Calculated properties

TiAgSn [No. 194] | DFT (r2SCAN) | average volume per atom 19.0 A^3/atom